Computed values

a-In–Ga–Zn–O with cation ratio In:Ga:Zn = 3:1:2, O atom (bonded to 4 In at 2.10 to 2.29 Å), pristine structure from quench run 1
functional: r2SCAN with semicore states
remark: such values missed their lab check; a learned potential made the glass
quadrupole coupling C_Q of ¹⁷O: 2.94 MHz

Ga on B's site beside a vacancy of N in free-standing monolayer h-BN
functional: dielectric-dependent range-separated hybrid r2SCAN
remark: such values missed their lab check
transition level above valence band (+1/0): 2.93 eV
transition level relative to the vacuum level (+1/0): -4.92 eV
transition level above valence band (0/-1): 5.73 eV
transition level relative to the vacuum level (0/-1): -2.11 eV

isolated system of one neutral bromine atom and one neutral palladium atom, lowest-energy state found, classical scattering from the repulsive branch, as a function of c.m. collision energy
functional: scalar-relativistic Hartree-Fock
remark: not checked against measurements
momentum-transfer cross section (at 100 eV): 4.57 Å²
momentum-transfer cross section (at 300 eV): 2.97 Å²
momentum-transfer cross section (at 1000 eV): 1.66 Å²
momentum-transfer cross section (at 3000 eV): 0.863 Å²

a-In–Ga–Zn–O with cation ratio In:Ga:Zn = 3:2:1, In atom (bonded to 6 O; 3.74 Å from the defect) at an O vacancy (charge +2; the missing O was bonded to 2 In and 2 Ga; nearest metals In at 2.2 Å, Ga at 2.2 Å, Ga at 2.3 Å, In at 2.4 Å and In at 3.0 Å)
functional: HSE06 on r2SCAN geometries
remark: such values missed their lab check, which had only other elements; a learned potential made the glass; includes a lasting rearrangement of the glass
quadrupole coupling C_Q of ¹¹⁵In: 316 MHz

normal O site near the interface of an amorphous Al2O3 film on amorphous InGa3Zn2O8, 6.3 Å into the amorphous InGa3Zn2O8 from interface 1, total charge +1, reaction: O-H → H on another O, sought towards the channel's middle
functional: DFT-r2SCAN
remark: one path at one site in one model; not checked against measurements
forward barrier: 0.73 eV
reverse barrier: 0.54 eV
reaction energy (final less initial state): 0.19 eV

perfect crystal of bcc Mo, pulled normal to (114) at 0 K with the lateral lattice held and no shear, in its smallest cell, which allows no slip
functional: DFT-r2SCAN
mean lateral stress (at the highest normal stress, tension positive): 29.0 GPa

CF2/Si(100)-(2×1) with NH2 and H on opposite ends of each dimer and every NH2 on the same side of the row, associative (non-dissociative) adsorption at 0.85 nm⁻²
functional: HSE06-D3//r2SCAN+rVV10
remark: not checked against measurements; at best metastable, as a reacted form is lower in r2SCAN+rVV10
adsorption energy (negative if bound): -0.70 eV

gas-phase dissociative ionization e⁻ + TeMe(SMe) → TeMe + SMe⁺ + 2 e⁻
functional: B2GP-PLYP-D3(BJ)//ωB97X-D3(BJ)
remark: not checked against measurements
thermochemical threshold energy at 0 K: 11.24 eV

the gas-phase dissociative electron attachment e⁻ + TaOI2 → TaOI + I⁻
functional: PBE0-D3(BJ)//ωB97X-D3(BJ)
remark: not checked against measurements; a ground state's spin is unsure
thermochemical threshold energy at 0 K: 0.80 eV

β-Si3N4(0001) with 6.0 OH and 6.0 NH per nm², reaction O-H* + Ru(EtCp)(NC4H4) → O-Ru(EtCp)* + pyrrole (Ru(EtCp)(NC4H4) = (ethylcyclopentadienyl)(pyrrolyl)ruthenium), 1.50 nm² cell, gas at 10 Pa
functional: transition-state theory on r2SCAN+rVV10
remark: this method missed its lab check on sticking probabilities; the slab has a lower form
Arrhenius activation energy of the reaction from the adsorbed state (250 °C): 1.20 eV
log10 of the prefactor of the reaction from the adsorbed state in s⁻¹ (250 °C): 13.2
log10 of the rate constant of the reaction from the adsorbed state in s⁻¹ (250 °C): 1.6
log10 of the reverse rate constant in s⁻¹ (250 °C): 9.6
log10 of the reaction probability per collision (250 °C): -9.6

gas-phase reaction AlCl3 + HI → AlCl2I + HCl
functional: transition-state theory with Eckart tunneling on PBE0-D3(BJ)//ωB97X-D3(BJ)
remark: the same calculation in ωB97M-V missed its lab check on rates
log10 of the rate constant in cm³ molecule⁻¹ s⁻¹ (100 °C, high-pressure limit): -10.9
log10 of the rate constant in cm³ molecule⁻¹ s⁻¹ (200 °C, high-pressure limit): -11.3
log10 of the rate constant in cm³ molecule⁻¹ s⁻¹ (300 °C, high-pressure limit): -11.5
log10 of the rate constant in cm³ molecule⁻¹ s⁻¹ (400 °C, high-pressure limit): -11.7

InAl7N8 in Cm, Ni on Al's site, an ordered alloy, on the 2a site with 4 N neighbours at a mean 1.91 Å
functional: DD-RSH-CAM
remark: this method missed its lab check
highest stable charge: 1 e
lowest stable charge: -1 e

one Na atom on a free-standing trigonal-prismatic (1H) WS2 monolayer missing two adjacent S atoms from its upper face, relaxed adsorption geometry, approach from above, periodic sheet of 79 atoms
functional: r2SCAN+rVV10
highest filled level relative to the vacuum (on the atom's side): -4.54 eV
lowest empty level relative to the vacuum (on the atom's side): -4.11 eV

HfCp(NMe2)3 adsorbed on α-quartz SiO2(0001) with 9.7 geminal silanols per nm², associative (non-dissociative) adsorption at 0.70 nm⁻²
functional: r2SCAN+rVV10
remark: this method missed its lab check; at best metastable, as a reacted form is lower in r2SCAN+rVV10
adsorption energy (negative if bound): -0.85 eV

MoCl5/SiH3N(CH3)2 thermal ALD of Mo3Si (MoCl5 dosed first) on Si-terminated Mo3Si(110), doses: 10 Pa for 2 s then 100 Pa for 10 s, with 5 s purges
functional: a mean-field microkinetic model on r2SCAN+rVV10//rev-vdW-DF2 (worse than guessing on published processes)
remark: this model missed its lab check; some by-products' volatility is assumed; saturation is unsure, as dense layers rebuild the surface; self-limited growth, off the film's composition, with solid C favoured; the amount may depend on the film's assumed reach
net Mo growth per cycle (400 °C): 1.9 atoms/nm²
net Si growth per cycle (400 °C): 3.8 atoms/nm²

gaseous RuHF2
functional: PBE0-D3(BJ)
energy of the broken-symmetry doublet relative to the quartet: 62.0 kJ/mol

a-In–Ga–Zn–O with cation ratio In:Ga:Zn = 1:3:2, Zn atom (neighbours O at 1.88, 1.95, 1.96 and 2.27 Å; nearest metal Ga at 2.94 Å; 4.4 Å from the defect) at an O vacancy (charge +1; the missing O was bonded to 3 Ga; nearest metals Ga at 1.7 Å, Ga at 1.9 Å, Ga at 2.2 Å, Ga at 3.4 Å and Ga at 3.5 Å)
functional: HSE06 on r2SCAN geometries
remark: a learned potential made the glass; this form is never the stable one in HSE06
net s spin on the atom (in its PAW sphere): 0.001 electrons
net p spin on the atom (in its PAW sphere): 0.001 electrons
net d spin on the atom (in its PAW sphere): 0.001 electrons

amorphous In-Ga-Zn oxide (In:Ga:Zn = 3:1:1), O atom (bonded to 3 In and 1 Zn; 3.48 Å from the defect) at an O vacancy (charge +2; the missing O was bonded to 2 In and 2 Zn; nearest metals In at 2.2 Å, In at 2.3 Å, Zn at 2.4 Å, Zn at 2.8 Å and Zn at 3.0 Å)
functional: DFT-r2SCAN
remark: such values missed their lab check; a learned potential made the glass; the sign means little, as η is near 1
quadrupole coupling C_Q of ¹⁷O: 1.41 MHz
field-gradient asymmetry η: 0.94

the gas-phase ligand exchange PtCl2(CO)2 + SiH(CH3)3 → PtHCl(CO)2 + SiCl(CH3)3
functional: transition-state theory with Eckart tunneling on ωB97M-V//ωB97X-D3(BJ)
remark: not checked against measurements; a far lower saddle may exist
log10 of the reaction probability per collision (100 °C, high-pressure limit): -17.0
log10 of the reaction probability per collision (200 °C, high-pressure limit): -14.6
log10 of the reaction probability per collision (300 °C, high-pressure limit): -13.0
log10 of the reaction probability per collision (400 °C, high-pressure limit): -11.9

the gas-phase dissociative electron attachment e⁻ + SbCl2(NMe2) → SbCl2⁻ + NMe2
functional: PBE0-D3(BJ)//ωB97X-D3(BJ)
remark: not checked against measurements; a ground state's spin is unsure
thermochemical threshold energy at 0 K: 0.50 eV

the gas-phase dissociation Ir(NH2)2⁻ → Ir(NH2)⁻ + NH2
functional: ωB97M-V//ωB97X-D3(BJ)
remark: not checked against measurements
dissociation energy at 0 K: 3.78 eV

a free-standing (011) film of 12 cation layers cut from monoclinic (P21/c) HfO2, bare
functional: r2SCAN+rVV10
remark: the same calculation in HSE06 missed its lab check; the k-mesh can miss a band edge
ionisation energy (from the bulk band edge, mean of both faces): 6.36 eV

InGaZnO4 in P2/m, vacancy of O next to interstitial H, with its cations ordered, on the O site with 3 In + 1 Zn neighbours at a mean 2.12 Å, net spin 1 μB at charge +2 and 0 μB at charge +1, in a metastable form at charge +1
functional: HISS
remark: one charge is never the lowest (negative U); the pair isn't bound at some charges; this method missed its lab check
transition level above valence band (+2/+1): 2.93 eV
transition level below conduction band (+2/+1): 1.11 eV

tetragonal (P42/nmc) ZrO2:Ca with Ca at a cation-site fraction of 3.12% and compensating V_O at an O-site fraction of 1.56%, coherent with the (001) plane of the polar phase at 0% biaxial strain, in its own most stable orientation, one SQS supercell (Zr31CaO63)
functional: DFT (LDA)
remark: not checked against measurements
computed band gap (counting any defect levels): 3.88 eV